At the r²SCAN level, the scandium zirconium telluride ScZrTe3 (Imm2, orthorhombic) shows a formation energy of -1.18 eV/atom.
According to r²SCAN, intermetallic CaPr2ErZn2 (P4/mmm, tetragonal) has a formation energy of -0.23 eV/atom.
At the r²SCAN level, HgGaAlGeAs4 (P-421m) shows a formation energy of -0.26 eV/atom.
At the r²SCAN level, the tungsten boride W4B3 (C2/m, monoclinic) shows a formation energy of -0.23 eV/atom.
According to r²SCAN+rVV10, intermetallic CoNi3Be4 (Im-3m, cubic) has a formation energy of -0.43 eV/atom.
At the r²SCAN+rVV10 level, Na2MgGeTe4 (I-4, tetragonal) shows a formation energy of -0.68 eV/atom.
According to r²SCAN, Cu3Ge5P6 (I-43m, cubic) has a formation energy of -0.03 eV/atom.
At the r²SCAN level, intermetallic NiBe3 (Fm-3m, cubic) shows a formation energy of -0.26 eV/atom.
According to r²SCAN, IrPS (Pmn21) has a formation energy of -0.84 eV/atom.
At the r²SCAN+rVV10 level, CsAgCuVTe4 (Ama2, orthorhombic) shows a formation energy of -0.51 eV/atom.
At the r²SCAN level, Dy2MgTa2WN6 (Cmcm, orthorhombic) shows a formation energy of -1.44 eV/atom.
According to r²SCAN, KTeOF3 (P21) has a formation energy of -2.21 eV/atom.
At the r²SCAN level, LiMgTi4N6 (Pmmm) shows a formation energy of -1.68 eV/atom.
At the r²SCAN+rVV10 level, the gallium antimonide Ga9Sb13 (Amm2, orthorhombic) shows a formation energy of -0.13 eV/atom.
According to r²SCAN, the zirconium niobium nitride ZrNb2N (P4/nmm, tetragonal) has a formation energy of -0.97 eV/atom.
According to r²SCAN, half-Heusler MnIrSb has a formation energy of -0.39 eV/atom.
According to r²SCAN, the terbium iron oxide Tb4Fe2O9 (P21/c, monoclinic) has a formation energy of -3.13 eV/atom.
At the PBEsol level, the scandium titanium boride ScTiB4 (Pmma, orthorhombic) shows a formation energy of -1.00 eV/atom.
At the r²SCAN level, the scandium hafnium nitride ScHfN2 (P4/mmm, tetragonal) shows a formation energy of -2.13 eV/atom.
According to r²SCAN, Zr2NTe2 (P-3m1, trigonal) has a formation energy of -1.22 eV/atom.
According to rev-vdW-DF2, MoSiP3 (P-3m1) has a formation energy of -0.36 eV/atom.
At the r²SCAN+rVV10 level, RbLaIn4I8 (I-4) shows a formation energy of -1.02 eV/atom.
At the r²SCAN level, intermetallic ScZrNi (Fmmm, orthorhombic) shows a formation energy of -0.27 eV/atom.
According to HSE06+D3, Li4Be2As2S (P-3m1, trigonal) has a formation energy of -0.88 eV/atom.
At the HSEsol level, the barium yttrium zirconium nitride BaYZrN3 (C2/c, monoclinic) shows a formation energy of -1.60 eV/atom.
According to r²SCAN+rVV10, InGe2P (Cm) has a formation energy of -0.06 eV/atom.
At the rev-vdW-DF2 level, Na6Pd3TeS5 (Cm) shows a formation energy of -0.83 eV/atom.
At the r²SCAN level, the nickel aluminum silicide NiAlSi (Cmce, orthorhombic) shows a formation energy of -0.43 eV/atom.
According to r²SCAN+U, MgAl2GeO6 (R3, rhombohedral) has a formation energy of -2.89 eV/atom.
According to r²SCAN, the lithium titanium niobium oxide Li3Ti4NbO12 (R3, rhombohedral) has a formation energy of -3.04 eV/atom.
According to r²SCAN, BaTeF6 (P21/m) has a formation energy of -3.00 eV/atom.
At the r²SCAN+U level, calcite-type VBO3 shows a formation energy of -2.64 eV/atom.